First-principles data

[GGA-PBEsol] trigonal Al3AsGa3N5 in P3m1, no. 156: incompressibility = 146 GPa